DFT results

orthorhombic VSTe [I2_12_12_1]
functional: HSE06
maximum local spin moment: 1.575 μ_B